First-principles data

P63mc AlN(10-10) on I-42d CuBS2(103), fit 2
functional: r2SCAN+rVV10
work of separation per unit area: 1.40 J m⁻²
shortest interatomic distance across the interface: 1.92 Å
interfacial dipole energy: -0.162 eV